Calculated properties

DFT-r2SCAN predicts that a Ga atom (bonded to 4 O; 2.50 Å from the defect) at interstitial H (charge -1; as a hydroxyl; nearest metals Ga at 2.5 Å, In at 2.7 Å, In at 2.9 Å, In at 2.9 Å and Zn at 3.0 Å) in amorphous InGaZnO4 (remark: not checked against measurements; a learned potential made the glass; it may ionize in a larger cell; metals trap two of the electrons, and in HSE06 such forms are almost never as stable as charge +1; includes a lasting rearrangement of the glass; without the cell's charged background, about 0.2 eV higher per unit of positive charge; with the core hole its sign may differ) has an initial-state Ga 1s binding-energy shift (relative to its element's mean in the defect-free film) of 0.42 eV and an initial-state Ga 1s binding-energy shift (relative to the same atom without the defect) of 0.27 eV.